Q: What does transition-state theory on HSE06-D3(BJ)//r2SCAN+rVV10 give for the reaction O-H* + Cu(dmap)2 → O-Cu(dmap)* + Hdmap (Cu(dmap)2 = bis(1-dimethylamino-2-propoxo)copper) at a full inhibitor layer of (dimethylamino)trimethylsilane (bound by SiMe3(NMe2) + H* → SiC3H9* + C2H7N; 0.7 per nm²) on methylated amorphous SiO2 (a model of SiOCH), with 2.8 Si-CH3 and 1.4 OH per nm² (1.45 nm² cell, gas at 10 Pa) (remark: not checked against measurements; one patch of a glass that a learned potential made; the slab may have a lower form; with estimated vibrations)?
A: The k<sub>B</sub> T² d ln k/dT for the reaction from the adsorbed state at 250 °C is 0.59 eV, the common logarithm of the forward reaction rate coefficient (per second, from the adsorbed state) at 250 °C is 6.7, the log k<sub>b</sub> (base 10, backward reaction, s⁻¹) at 250 °C is 10.5, the k<sub>B</sub> T² d ln k<sub>des</sub>/dT for the gaseous product at 250 °C is 0.96 eV, the common logarithm of k<sub>des</sub> in s⁻¹ for the volatile product at 250 °C is 10.1 and the base-10 logarithm of the reactive sticking coefficient, 250 °C is -4.6.

Task: estimate the transition-state theory on optB88-vdW//r2SCAN+rVV10 result for the reaction [C4H9S]* + Ru(dmpd)2 → dmpd* + [C4H9S]Ru(dmpd) (Ru(dmpd)2 = bis(2,4-dimethylpentadienyl)ruthenium) at a full inhibitor layer of butanethiol (bound by BuSH → C4H9S* + ½ H2; 6.1 per nm²) on clean Cu(111) (A = 1.48 nm², P = 10 Pa) (remark: not checked against measurements; a surface atom is drawn up, over an unknown barrier; an inhibitor lifts off the surface, over an unknown barrier; from a constrained structure, not a true saddle; includes a rearrangement of the surface; with estimated vibrations).
Answer: k<sub>B</sub> T² d ln k/dT for the reaction from the adsorbed state at 250 °C 3.00 eV, common logarithm of the forward reaction rate coefficient (per second, from the adsorbed state) at 250 °C -14.5 and base-10 logarithm of the reactive sticking coefficient, 250 °C -28.7

Q: What does transition-state theory on r2SCAN+rVV10 give for the reaction Hf(NEtMe)4 → HfC12H32N4(H)* (in which the surface's O-H bond parts, with what it took from the surface in brackets; Hf(NEtMe)4 = tetrakis(ethylmethylamido)hafnium) at a full inhibitor layer of ethanol (bound by EtOH + OH* → C2H5O* + H2O; 5.9 per nm²), less one molecule per cell, on amorphous HfO2 with 6.7 OH per nm² (1.19 nm² cell, gas at 10 Pa) (remark: not checked against measurements; an unconfirmed saddle; crowded by its periodic images; one patch of a glass that a learned potential made; with estimated vibrations)?
A: The k<sub>B</sub> T² d ln k/dT for the reaction from the adsorbed state at 250 °C is 0.67 eV, the log₁₀ of the Arrhenius prefactor for the surface reaction starting from the adsorbed state, in s⁻¹, at 250 °C is 12.0, the common logarithm of the forward reaction rate coefficient (per second, from the adsorbed state) at 250 °C is 5.6 and the base-10 logarithm of the per-site forward rate in s⁻¹ at 250 °C, assuming no reverse reaction is -2.8.

Task: estimate the transition-state theory on r2SCAN+rVV10 result for the reaction Mo(cht)(CO)3 → C10H7MoO3* + H* (by C-H scission; Mo(cht)(CO)3 = tricarbonyl(cycloheptatriene)molybdenum) at a full inhibitor layer of aniline (bound by aniline → C6H6N* + ½ H2; 2.7 per nm²), less one molecule per cell, on clean W(110) (A = 1.48 nm², P = 10 Pa) (remark: not checked against measurements; with estimated vibrations).
Answer: k<sub>B</sub> T² d ln k/dT for the reaction from the adsorbed state at 250 °C 0.46 eV, log₁₀ of the Arrhenius prefactor for the surface reaction starting from the adsorbed state, in s⁻¹, at 250 °C 13.1, common logarithm of the forward reaction rate coefficient (per second, from the adsorbed state) at 250 °C 8.7, log k<sub>b</sub> (base 10, backward reaction, s⁻¹) at 250 °C 2.6 and base-10 logarithm of the reactive sticking coefficient, 250 °C 0.0

Task: estimate the transition-state theory on optB88-vdW//r2SCAN+rVV10 result for the reaction Ru(EtCp)(NC4H4) → C11H12NRu* + H* (by C-H scission, on the surface's metal atoms; Ru(EtCp)(NC4H4) = (ethylcyclopentadienyl)(pyrrolyl)ruthenium) at a full inhibitor layer of acetylacetone (enol) (bound by Hacac → C5H7O2* + ½ H2; 3.4 per nm²) on clean (100)-oriented TiN surface (A = 1.78 nm², P = 10 Pa) (remark: not checked against measurements; from a constrained structure, not a true saddle; its electronic state is in doubt; with estimated vibrations).
Answer: k<sub>B</sub> T² d ln k/dT for the reaction from the adsorbed state at 250 °C 4.87 eV and common logarithm of the forward reaction rate coefficient (per second, from the adsorbed state) at 250 °C -33.8

Q: What does transition-state theory on r2SCAN+rVV10 give for the reaction Ru(EtCp)2 → C14H17Ru* + H* (by C-H scission; Ru(EtCp)2 = bis(ethylcyclopentadienyl)ruthenium) at a full inhibitor layer of 1-hexene (bound by BuCHCH2 → C6H11* + ½ H2; 4.4 per nm²), less one molecule per cell, on clean Ru(0001) (A = 1.57 nm², P = 10 Pa) (remark: not checked against measurements; an unconfirmed saddle; with estimated vibrations)?
A: The k<sub>B</sub> T² d ln k/dT for the reaction from the adsorbed state at 250 °C is 0.41 eV, the log₁₀ of the Arrhenius prefactor for the surface reaction starting from the adsorbed state, in s⁻¹, at 250 °C is 12.8, the common logarithm of the forward reaction rate coefficient (per second, from the adsorbed state) at 250 °C is 8.8, the log k<sub>b</sub> (base 10, backward reaction, s⁻¹) at 250 °C is 5.8 and the base-10 logarithm of the reactive sticking coefficient, 250 °C is -0.9.